With TASK, we obtain for the neutral aluminum vacancy in NdAl3B4O12 (space group R32, rhombohedral) (periodic cell with 40 atoms) (remark: doubtful) a total spin moment m_s of the cell of 6.503 μ_B and a largest on-site spin moment of 2.704 μ_B.